bare Co(0001), ordered monolayer of the carboxylic acid C8H8O2 (R-COOH → RCOO* + ½ H2, R = benzyl), 3.81 molecules per nm², 2 per cell
functional: BEEF-vdW on rev-vdW-DF2 geometries
remark: this kind of calculation missed its lab check; such changes were mostly too negative
change in work function on coating: -1.02 eV